Simulation summary

## GaN, substitutional sodium impurity at the gallium site, minimum-energy configuration at every charge state
DFT-HSE06 results
remark: not checked against measurements
lowest eigenvalue of the elastic dipole tensor in charge state 0 (positive for lattice expansion): 10.7 eV
intermediate eigenvalue of the elastic dipole tensor in charge state 0 (positive for lattice expansion): 10.9 eV
P$_{1}$ in the 0 charge state (elastic dipole principal values ordered P$_{1}$ ≥ P$_{2}$ ≥ P$_{3}$, positive for dilatation of the crystal): 11.6 eV

## corundum (Al$_{2}$O$_{3}$), substitutional chlorine impurity at the oxygen site neighboring the oxygen self-interstitial, minimum-energy configuration at every charge state
DD-r²SCAN results
remark: not checked against measurements
min eig(P$_{ij}$), elastic dipole tensor, q = -1, E$_{F}$ − E$_{VBM}$ = 0 (positive for expansion): 21.6 eV
intermediate principal value of the force dipole tensor (elastic dipole, positive for dilation of the crystal) in the -1 charge state, E$_{F}$ at the valence band top: 40.8 eV
maximum eigenvalue of the elastic dipole tensor P$_{ij}$ for q = -1 and E$_{F}$ = E$_{VBM}$ (positive = expansive): 48.8 eV

## zinc-blende SiC, substitutional boron impurity at the carbon site neighboring a substitutional boron impurity at the silicon site, minimum-energy configuration at every charge state
DD-r²SCAN results
remark: not checked against measurements
min eig(P$_{ij}$), elastic dipole tensor, q = -1, E$_{F}$ − E$_{VBM}$ = 0 (positive for expansion): -2.4 eV
intermediate principal value of the force dipole tensor (elastic dipole, positive for dilation of the crystal) in the -1 charge state, E$_{F}$ at the valence band top: -0.6 eV
maximum eigenvalue of the elastic dipole tensor P$_{ij}$ for q = -1 and E$_{F}$ = E$_{VBM}$ (positive = expansive): -0.6 eV

## alpha-quartz SiO$_{2}$, substitutional phosphorus impurity at the silicon site, minimum-energy configuration at every charge state
DFT-r2SCAN results
remark: not checked against measurements
min eig(P$_{ij}$), elastic dipole tensor, q = +1, E$_{F}$ − E$_{VBM}$ = 0 (positive for expansion): -4.0 eV
intermediate principal value of the force dipole tensor (elastic dipole, positive for dilation of the crystal) in the +1 charge state, E$_{F}$ at the valence band top: -1.9 eV
maximum eigenvalue of the elastic dipole tensor P$_{ij}$ for q = +1 and E$_{F}$ = E$_{VBM}$ (positive = expansive): -1.6 eV

## o-HfO$_{2}$ (Pca2$_{1}$), substitutional magnesium impurity at the hafnium site neighboring a vacancy on the oxygen sublattice, minimum-energy configuration at every charge state
DD-r²SCAN results
remark: the supercell may bias an open shell's anisotropy; not checked against measurements
min eig(P$_{ij}$), elastic dipole tensor, q = -1, E$_{F}$ − E$_{VBM}$ = 0 (positive for expansion): -3.8 eV
intermediate principal value of the force dipole tensor (elastic dipole, positive for dilation of the crystal) in the -1 charge state, E$_{F}$ at the valence band top: 1.7 eV
maximum eigenvalue of the elastic dipole tensor P$_{ij}$ for q = -1 and E$_{F}$ = E$_{VBM}$ (positive = expansive): 4.1 eV

## InGaZnO$_{4}$ (P2/m), substitutional tin impurity at the indium site neighboring a vacancy on the indium sublattice, ordered-cation model, ground-state structure for each q
HSEsol results
remark: the supercell may bias an open shell's anisotropy; not checked against measurements
min eig(P$_{ij}$), elastic dipole tensor, q = -1, E$_{F}$ − E$_{VBM}$ = 0 (positive for expansion): -4.2 eV
intermediate principal value of the force dipole tensor (elastic dipole, positive for dilation of the crystal) in the -1 charge state, E$_{F}$ at the valence band top: -1.6 eV
maximum eigenvalue of the elastic dipole tensor P$_{ij}$ for q = -1 and E$_{F}$ = E$_{VBM}$ (positive = expansive): 1.9 eV

## CuAu-I ordered InGaAs2 (P-4m2), As on In's site, an ordered alloy, in its lowest form at each charge
DD-r²SCAN results
remark: not checked against measurements
min eig(P$_{ij}$), elastic dipole tensor, q = +1, E$_{F}$ − E$_{VBM}$ = 0 (positive for expansion): -2.3 eV
intermediate principal value of the force dipole tensor (elastic dipole, positive for dilation of the crystal) in the +1 charge state, E$_{F}$ at the valence band top: 0.3 eV
maximum eigenvalue of the elastic dipole tensor P$_{ij}$ for q = +1 and E$_{F}$ = E$_{VBM}$ (positive = expansive): 0.3 eV

## AlN, nitrogen antisite on the aluminum site, minimum-energy configuration at every charge state
DFT-r2SCAN results
remark: not checked against measurements
min eig(P$_{ij}$), elastic dipole tensor, q = +2, E$_{F}$ − E$_{VBM}$ = 0 (positive for expansion): -19.3 eV
intermediate principal value of the force dipole tensor (elastic dipole, positive for dilation of the crystal) in the +2 charge state, E$_{F}$ at the valence band top: -19.3 eV
maximum eigenvalue of the elastic dipole tensor P$_{ij}$ for q = +2 and E$_{F}$ = E$_{VBM}$ (positive = expansive): -0.7 eV

## HfZrO4 (Pc), interstitial Mn, an ordered alloy, in the lowest form on its migration path
DFT-r2SCAN results
remark: a rival form or path lies close; the supercell may bias an open shell's anisotropy; not checked against measurements
lowest eigenvalue of the elastic dipole tensor in charge state 0 (positive for lattice expansion): 9.9 eV
intermediate eigenvalue of the elastic dipole tensor in charge state 0 (positive for lattice expansion): 12.1 eV
P$_{1}$ in the 0 charge state (elastic dipole principal values ordered P$_{1}$ ≥ P$_{2}$ ≥ P$_{3}$, positive for dilatation of the crystal): 18.1 eV

## monoclinic Ga$_{2}$O$_{3}$, substitutional carbon impurity at the oxygen site neighboring a substitutional nitrogen impurity at the oxygen site, minimum-energy configuration at every charge state
DFT-HSE06 results
remark: not checked against measurements
min eig(P$_{ij}$), elastic dipole tensor, q = -1, E$_{F}$ − E$_{VBM}$ = 0 (positive for expansion): -4.4 eV
intermediate principal value of the force dipole tensor (elastic dipole, positive for dilation of the crystal) in the -1 charge state, E$_{F}$ at the valence band top: 9.7 eV
maximum eigenvalue of the elastic dipole tensor P$_{ij}$ for q = -1 and E$_{F}$ = E$_{VBM}$ (positive = expansive): 12.4 eV

## diamond cubic Si (Fd-3m), Al on Si's site next to Al on Si's site, in its lowest form at each charge
DFT-r2SCAN results
remark: the pair may not be bound
min eig(P$_{ij}$), elastic dipole tensor, q = -2, E$_{F}$ − E$_{VBM}$ = 0 (positive for expansion): 6.3 eV
intermediate principal value of the force dipole tensor (elastic dipole, positive for dilation of the crystal) in the -2 charge state, E$_{F}$ at the valence band top: 6.6 eV
maximum eigenvalue of the elastic dipole tensor P$_{ij}$ for q = -2 and E$_{F}$ = E$_{VBM}$ (positive = expansive): 6.6 eV

## monoclinic ZrO$_{2}$ (P2$_{1}$/c), vacancy on the oxygen sublattice, minimum-energy configuration at every charge state
DD-r²SCAN results
remark: not checked against measurements
min eig(P$_{ij}$), elastic dipole tensor, q = +2, E$_{F}$ − E$_{VBM}$ = 0 (positive for expansion): -5.7 eV
intermediate principal value of the force dipole tensor (elastic dipole, positive for dilation of the crystal) in the +2 charge state, E$_{F}$ at the valence band top: 1.8 eV
maximum eigenvalue of the elastic dipole tensor P$_{ij}$ for q = +2 and E$_{F}$ = E$_{VBM}$ (positive = expansive): 4.5 eV